Computed values

When a C atom (in CH3In; bonded to 3 H and In) of the adsorbed product of the step O-H* + O-InMe2* → (O)2InMe* + CH4 (earlier: InMe3 binds at O-H and loses Me as CH4) on amorphous SiO2 with 4.1 OH per nm² (coverage 0.69 per nm²) is calculated with PBEsol ΔSCF on r2SCAN+rVV10 geometries (remark: not checked against measurements; one small patch, and a learned potential made the glass; the surface is metastable, as it has a lower form; the product may have lower forms), the C 1s core-electron binding energy shift (ΔCEBE) from C attached to 3 H and one In in gaseous Me3In is 1.11 eV.